At the transition-state theory on ωB97M-V//r²SCAN+rVV10 level, Mo(CO)6 adsorbed on aminated m-HfO2(001) (3.8 μ-NH2 and 3.8 μ-OH per nm²) (10 Pa gas pressure, 1.06 nm² cell) (remark: not checked against measurements; the slab has a lower form) shows a log10 of the equilibrium fractional coverage by the intact molecule, ignoring reactions (250 °C) of -7.1.
According to transition-state theory on rev-vdW-DF2//r²SCAN+rVV10, dichlorobis(cyclopentadienyl)hafnium adsorbed on clean cobalt (0001) surface (10 Pa gas pressure, 0.84 nm² cell) (remark: this method missed its lab check on desorption; crowded by its periodic images; the adsorbed molecule has a nearly broken bond) has a log10 of the equilibrium fractional coverage by the intact molecule, ignoring reactions (250 °C) of 0.0.
According to transition-state theory on r²SCAN+rVV10, bis(ethylcyclopentadienyl)ruthenium adsorbed on a full inhibitor layer of pinacolborane (bound by HBpin → BC6H12O2* + ½ H2; 2.5 per nm²) on clean ruthenium (0001) surface (10 Pa gas pressure, 1.57 nm² cell) (remark: not checked against measurements; with estimated vibrations) has a log10 of the equilibrium fractional coverage by the intact molecule, ignoring reactions (250 °C) of -8.9.
At the transition-state theory on optB88-vdW//r²SCAN+rVV10 level, MoO2Cl2 adsorbed on a full inhibitor layer of hexafluoroacetylacetone (enol) (bound by Hhfac → C5HO2F6* + ½ H2; 2.8 per nm²), less one molecule per cell, on pristine TiN(100) (10 Pa gas pressure, 1.78 nm² cell) (remark: not checked against measurements; its electronic state is in doubt; with estimated vibrations) shows a log10 of the equilibrium fractional coverage by the intact molecule, ignoring reactions (400 °C) of 0.0.